DFT results

[RPBE] tetragonal VIr2O6 (1 1 0) (space group P42/mnm): RPBE E_ads(CH4, molecular) = -0.09 eV